compound & symmetry & system & experiment & functional & calculated VBM–CBM gap [eV] \\
\hline
Ti2TaAl3 & Cmmm & -1.2% uniaxial strain along [100] & - & PBEsol & 0.00 \\
triclinic C10H10FeN4O10 & P-1, No. 2 & pressurized to 1.5 GPa & - & r2SCAN+rVV10 & 0.45 \\
rhombohedral MgO6Si2Sn & R-3, No. 148 & ordered R3 structure with 75% unlike-atom pairs & - & HSE06 & 3.58 \\
InGaP2 & R3m & - & Ga0.5In0.5P (alloy, F-43m): band gap = 1.98 eV & PBEsol & 0.71 \\
monoclinic Cs2MgSe3SiTe & Cm, No. 8 & - & - & PBEsol+SOC & 2.11 \\
trigonal Nb2Pt3S4Se6 & P3m1, No. 156 & - & - & HSE06+D3(BJ) & 0.00 \\
rhombohedral InSr & R-3m, No. 166 & starting prototype: CuPt & - & HSE12s & 0.00 \\
Sc6AsN5 & P31m & - & - & r2SCAN & 2.14 \\
tetragonal Cl4Li2Mn & I-42m, No. 121 & two-up, one-down spin sequence & - & revM06 & 7.57 \\
TaCd & Cmme & - & - & r2SCAN+rVV10 & 0.00 \\
hexagonal CoMg2Sn & P6_3/mmc, No. 194 & - & - & HSE06 & 0.00 \\
monoclinic BaLaO6SrTa & Cm, No. 8 & - & - & HSE06 & 5.19 \\